In2Te [R-3m] | BLYP | density of states within about 0.2 eV of the Fermi energy 0.087 states/eV per atom
KLi2Cu3P2 [#166] | PET-OMAD-S (machine-learned potential) | volume per atom 16.9 Å^3/atom
Al5N3O3 [#25] | HSE06 hybrid DFT (remark: without LO-TO splitting) | ω_max(Γ) 1034 cm⁻¹
Ba2SrTiSn2O9 [#164] | rigid-ion Morse (force field) | volume per atom 13.4 Å^3/atom
RbKSeS [#156] | PET-MAD-S 1.6 (machine-learned potential) (remark: without LO-TO splitting) | ω_max(Γ) 363 cm⁻¹
Sc2NiAg [P4/mmm] | DFT (PBEsol) | bulk modulus B_0 102 GPa
V9TiRe2 [#65] | OFR2 | density of states within about 0.4 eV of the Fermi energy 1.259 states/eV per atom
Y2BiO2 [I4/mmm] | PET-OMat-S (machine-learned potential) | volume per atom 20.5 Å^3/atom
PbMg2H6 [#123] | PBE0 | lowest ω_opt(Γ) (< 0 if imaginary) -154.7 cm⁻¹
AlInS2Se [#9] | DFT-LDA (remark: doubtful) | hole conductivity effective mass (directional harmonic mean) 2.240 m_e
Zr4AuAg [#123] | DFT (PBEsol) | C33 149.7 GPa | C44 70.96 GPa | orientationally averaged unscreened plasma frequency 3.728 eV | in-plane Drude plasma frequency 3.566 eV | intraband plasma energy for polarisation parallel to the c axis 4.032 eV | directionally averaged resistivity–mean free path product 17.33 10⁻¹⁶ Ω m²
LuYO3 [#11] | r2SCAN+D3(BJ) | volume per atom 15.9 Å^3/atom
CsKNa2Te2 [P4mm], +2.4% biaxial strain in the (110) plane | DFT (PBEsol) | volume per atom 38.1 Å^3/atom
Ga3Al2Bi3Sb2 [#5], +1.6% (001) biaxial strain | DFT (PBEsol) | computed energy gap 0.00 eV
KTiF2BrCl [I4/mmm] | r2SCAN+SOC | net magnetic moment μ 0.17 μ_B/atom
HfSe [#187] | HSE12 | density of states within about 0.2 eV of the Fermi energy 0.048 states/eV per atom
AgN2Te [#2] | optB88-vdW | volume per atom 26.6 Å^3/atom
wurtzite cadmium selenide [#186], +1.12% [1-100]/[0001] shear strain | r2SCAN meta-GGA | mean distance to the closest neighbouring atom 2.655 Å | shortest Se–neighbor distance in the first coordination shell 2.654 Å | first-shell Se bond distance (max.) 2.661 Å
TaRu3B [#221] | MS1 | volume per atom 13.1 Å^3/atom
TiRuNiAl [F-43m] | DFT (PBEsol) (remark: without LO-TO splitting) | ω_max(Γ) 328 cm⁻¹
NiAl2 [#11] | HISS | volume per atom 13.2 Å^3/atom
HfTiN2Br2 [#10] | PBEsol+DMFT | computed energy gap 1.57 eV
Cu6S2Se [I4/mmm] | HISS | m_e* 0.10 m_e
HfZr3Ag8 [Immm] | rVV10 | density of states within about 0.4 eV of the Fermi energy 0.537 states/eV per atom